Calculated properties

Ga5 La1 Rh1 in P4/mmm was studied in r²SCAN, where its formation energy per atom equals -0.59 eV per atom.